Computed values

uranium trisilicide (311) surface (Pm-3m, cubic), 12.0 Å thick film
functional: LDA+SOC
remark: doubtful: it includes the strain energy of another functional's geometry
surface formation energy: 2.13 J m⁻²

zinc metastannate (010) surface (Pnc2, orthorhombic), 3.9 Å thick film
functional: MACE-MPA-0+D3(BJ) (machine-learned potential)
surface formation energy: 1.45 J m⁻²